Computed values

We ran r²SCAN+rVV10 on the (100) surface of Fe5Pd7 in C2/m (6.6 Å film) (remark: doubtful: it includes the strain energy of another functional's geometry) and found that its surface energy is 2.47 J/m².
When YRu2GeC in No. 63 is calculated with DFT (PBEsol), the bulk modulus is 187 GPa.
We ran PBEsol+SOC on the (1 0 0) surface plane of cerium nickel phosphide (CeNi2P2) in No. 139 (3.9 Å film) and found that its theoretical band gap is 0.00 eV.
We ran DFT (PBEsol) on the (10-10) surface plane of Tl2MnGeCl6 in No. 148 (8.3 Å film) (remark: not the ground state) and found that its mean distance to the nearest neighbour is 2.480 Å, its distance between the film's outermost nuclei is 9.002 Å and its shortest distance between two atoms is 2.277 Å.